formula  space group  system  theory  remark  result
tetragonal strontium titanium trioxide  I4/mcm, no. 140  technetium on the titanium site, charge -1, spin 1, about C2h symmetry, nucleus: O with 1 Ti at 1.86 Å, 1 Tc at 2.02 Å and 4 Sr at 2.75 to 2.80 Å, 2.02 Å from the atom with the most spin, mean of 2 alike  HSE  some of the distortion may be the host's own  smallest-magnitude principal value of the ¹⁷O hyperfine tensor -1.13 MHz; intermediate-magnitude principal value of the ¹⁷O hyperfine tensor -1.77 MHz; ¹⁷O HFC principal value A<sub>ii</sub> (greatest in magnitude) 4.71 MHz; A<sub>iso</sub>^core(¹⁷O) 2.47 MHz
HfZrO4  Pc  vacancy of O next to interstitial H, on the O site with 2 Hf + 2 Zr neighbours at a mean 2.19 Å, net spin 1 μB at charge 0 and 0 μB at charge -1, in a metastable form at charge 0  HISS  one charge is never the lowest (negative U); such values missed their lab check  reorganization energy in charge state 0, from the optimized geometry of charge state -1 1.14 eV; reorganization energy in charge state -1, from the optimized geometry of charge state 0 1.03 eV
slab model of the orthorhombic Pca21 HfO<sub>2</sub> (001) surface (free-standing, 6 cation layers)  -  polar c axis, 3 H<sub>2</sub>O adsorbed on each surface per 26 Å² cell, surfaces labeled by the as-cut polarization  r2SCAN+rVV10  not checked against measurements; the film left that phase as it relaxed, and what it became depends on the search  ⟨d<sub>M</sub>–O⟩ for μ_3-O at the negative polar surface 2.07 angstrom; avg. O Bader charge (bound to 3 cations, negative polar face) -1.29 e; mean Bader charge of H2O bound to no cations (at the polarization's negative face) -0.02 e
In<sub>2</sub>O<sub>3</sub> in the amorphous state  -  O atom (bonded to 4 In at 2.13 to 2.29 Å) (the higher in coupling of 2 such), defect-free quenched configuration #7  LAK on r2SCAN geometries  such values missed their lab check; a learned potential made the glass; the sign means little, as η is near 1  ¹⁷O NMR quadrupolar coupling parameter C_Q 1.97 MHz